Simulation summary

compound & space group & case & method & remark & result \\
\hline
CB$_4$Cl$_6$O & R3m, #160 & - & GLLB-SC & doubtful & hole conductivity effective mass (directional harmonic mean) 4.506 m_e \\
CSe2 & P42/mnm & at 1.5 GPa & rVV10 & doubtful & hole conductivity effective mass (directional harmonic mean) 0.620 m_e \\
C$_2$H$_{10}$N$_2$O$_5$ & P2$_1$2$_1$2, #18 & - & r²SCAN+D3(BJ) & doubtful & hole conductivity effective mass (directional harmonic mean) 4.614 m_e \\
MgCdHg2Se4 & P-1 & -2.4% biaxial strain in the (010) plane & r²SCAN & - & hole conductivity effective mass (directional harmonic mean) 0.628 m_e; strain energy E$_s$ 4.482 meV/atom; avg. in-plane stress (+ = tension) -1.089 GPa \\
MgZnSi$_2$O$_6$ & P3m1, #156 & on the lattice of CdZnSi2O6 & GGA-PBEsol & - & hole conductivity effective mass (directional harmonic mean) 1.360 m_e; optical transition energy (median) 8.554 eV \\
C$_{24}$H$_{14}$N$_2$O$_2$S$_2$ & P2$_1$/c, #14 & - & mBEEF & doubtful & hole conductivity effective mass (directional harmonic mean) 4.572 m_e \\
C$_2$N$_2$Te$_2$ & P2$_1$2$_1$2$_1$, #19 & at 2 GPa & HSE06+D3 & doubtful: two programs disagree under rev-vdW-DF2 & hole conductivity effective mass (directional harmonic mean) 2.170 m_e \\
cubic perovskite AgNiF3 & Pm-3m & - & GGA-PBEsol & doubtful & hole conductivity effective mass (directional harmonic mean) 7.579 m_e \\